[DFT-PBEsol] AgNi2AlO4 (I-42m): formation energy = -1.1 eV/atom
[DFT (r2SCAN)] rhombohedral magnesium selenide (R3m, rhombohedral) (remark: without LO-TO splitting): highest zone-center phonon = 314 cm-1
[LAK] monoclinic RbLiMg3O4 (Cm, monoclinic) (remark: doubtful): hole mass (harmonic mean over directions) = 4.583 m_e
[DFT-PBEsol] cubic Nb2CrMn (Fm-3m, cubic) (remark: doubtful): mean Fermi velocity = 3.982 10⁵ m/s